crystal & space group & case & theory & average volume per atom [Å^3/atom] \\
\hline
HfZr3Mo2Si4 & Amm2 & under biaxial strain of +2% in the (001) plane & HSE & 17.3 \\
Ga7AlTe3Se5 & P3m1 & -1.5% biaxial strain in the (0001) plane & MACE-MPA-0+D3(BJ) (machine-learned potential) & 25.8 \\